{"compound": "Si-terminated NiSi2(111) slab with Ir substituted at one Si site 4.6 Å below the surface", "method": "r²SCAN+rVV10 on rescaled rev-vdW-DF2 geometries", "remark": "the same calculation in rev-vdW-DF2 missed its lab check on pure metals", "substitution energy of Ir for Si relative to bulk Ir and bulk Si [eV]": 0.07}
{"compound": "cubic gallium(III) antimonide", "space_group": "F-43m", "system": "under a constant hydrostatic tension of 2 GPa, in tension along [100], other stresses relaxed, stress and strain counted from the hydrostatic state", "method": "r2SCAN", "H(ε = 15%) − H(ε = 0) in tension [meV/atom]": 123.6, "H(ε = 17.5%) − H(ε = 0) in tension [meV/atom]": 164.6, "H(ε = 20%) − H(ε = 0) in tension [meV/atom]": 209.5, "H(ε = 22.5%) − H(ε = 0) in tension [meV/atom]": 257.4, "H(ε = 25%) − H(ε = 0) in tension [meV/atom]": 307.1, "H(ε = 27.5%) − H(ε = 0) in tension [meV/atom]": 358.3}
{"compound": "decomposition of surface-bound HCHO to surface-bound CH2 and O on Mo(110) with 6.2 coadsorbed I atoms per nm²", "system": "1.12 nm² cell", "method": "r²SCAN+rVV10//rev-vdW-DF2", "remark": "not checked against measurements", "ΔE of reaction with adsorbates at infinite separation [eV]": -1.84}
{"compound": "hydroxylated (101) face of α-cristobalite SiO2 with 4.9 OH nm⁻² present as single silanols", "system": "band of the rock of CH3 bonded to N (mixed with the antisymmetric N-C stretch of CH3 bonded to N; the 2nd highest in wavenumber of 3 such; 8 modes per cell) at the reacting site before the step O-Mo(NMe2)3* → O-MoH(NMe2)2* + MeN=CH2 (earlier: Mo(NMe2)4 binds at O-H and loses NMe2 as HNMe2), 1.6 nm² cell", "method": "PBEsol", "remark": "not checked against measurements", "per-cell infrared absorption intensity for light polarized normal to the surface [km/mol]": 38}
{"compound": "cubic elemental silicon", "space_group": "Fd-3m", "system": "Zr_Si at the 90° Shockley partial, Burgers vector 1/6⟨112⟩, line along ⟨110⟩, glide plane (111), core structure: glide set, with the single-period reconstruction, one defect per 15.4 Å of line", "method": "r2SCAN", "Zr nearest-neighbour distance at the dislocation core (q = 0) [Å]": 2.59, "Löwdin Q(Zr), core site, charge state 0 [e]": 0.50, "distance of the lowest-energy site from the dislocation core centre, charge state 0 [Å]": 0.9, "excess Voronoi volume of its most stable site in the clean dislocation core, for charge state 0 [%]": -1.2}
{"compound": "HI* → H* + I* on CH2CHCH2-precovered Ru(0001) (2.9 CH2CHCH2/nm²)", "system": "1.02 nm² cell", "method": "harmonic transition-state theory on optB88-vdW//rev-vdW-DF2", "remark": "the same calculation in rev-vdW-DF2 missed its lab check on clean surfaces' barriers", "log10 of the forward rate constant in s⁻¹ at 200 °C": 12.5, "log10 of the forward rate constant in s⁻¹ at 300 °C": 12.5, "log10 of the forward rate constant in s⁻¹ at 400 °C": 12.6, "lg(k_rev/s⁻¹) at 300 °C, site-normalised, unit coverages": -6.9}
{"compound": "a Ga dangling bond (backed by three N) near the interface of SiO2 on the polar faces of Al0.25Ga0.75N", "system": "0.6 Å into the Al0.25Ga0.75N from interface 1, the metal face, (0001), of Al0.25Ga0.75N against SiO2, total charge 0, reaction: Ga-H + H′2 → Ga-H′ + HH′", "method": "HISS", "remark": "one path at one site in one model; not checked against measurements", "IS energy vs. isolated neutral passivated site + H2(g) [eV]": -0.11, "final-state energy minus the summed energies of the separate neutral passivated site and gas-phase H2 molecule [eV]": -0.11}
{"compound": "Re_6 cluster on uncovered β-Si3N4(0001)", "system": "lowest flat-lying form", "method": "r²SCAN+rVV10", "remark": "the surface is metastable, as it has a lower form", "smallest Re-Re separation within the cluster [Å]": 2.26, "shortest bond length to surface N [Å]": 1.94, "cluster net charge from Bader analysis [e]": 1.84, "Hirshfeld-partitioned net spin moment on the supported cluster [Bohr magnetons]": 3.1, "adhesion energy of the cluster to the support, without cluster relaxation energy (positive = attractive) [eV]": 18.71}